Formula	Space group	Case	Theory	Remark	Heat of formation [eV per atom]	experimental value
tetragonal RuNiGaAl	No. 99	-	PET-OMat-S (machine-learned potential)	-	-0.52	-
rhombohedral MnBi2Se2Te2	No. 160	-	DFT (LDA)	doubtful: it includes the strain energy of another functional's geometry	-0.21	-
RuCoCuAl3	Amm2	-	DFT-PBEsol	doubtful: it includes the strain energy of another functional's geometry	-0.51	-
rhombohedral diiron trioxide	No. 167	-	DFT-PBE	doubtful: it includes the strain energy of another functional's geometry	-1.12	Fe2O3 (trigonal, R-3c): formation enthalpy = -822.2 kJ/mol (293 K)
BiSb3Te5Se	-	sheet	PET-OMAD-S (machine-learned potential)	-	-0.14	-
trigonal Ge2Sc2Se5	No. 164	-	PET-MAD-S 1.6 (machine-learned potential)	doubtful: it includes the strain energy of another functional's geometry	-1.11	-
monoclinic Sn5ZnO6	No. 6	2D sheet, 1 layer	PBE+D3(BJ)	-	-1.19	-
monoclinic K3RbPd6Te8	No. 5	-	MACE-MPA-0 (machine-learned potential)	-	-0.63	-
orthorhombic SnCSi10	No. 21	-	PET-OMAD-S (machine-learned potential)	-	0.11	-
monoclinic In2Hf2O7	No. 12	-	DFT-PBE	doubtful: it includes the strain energy of another functional's geometry	-2.49	-
PbSi5C6	Cm	-	DFT-r2SCAN	-	0.04	-
orthorhombic InGa2N3	No. 44	-	rev-vdW-DF2	doubtful: it includes the strain energy of another functional's geometry	-0.37	-